Computed values

## K1 S2 Sc1 (space group #166)
r2SCAN+rVV10 results
net magnetic moment μ: 0.00 μB per atom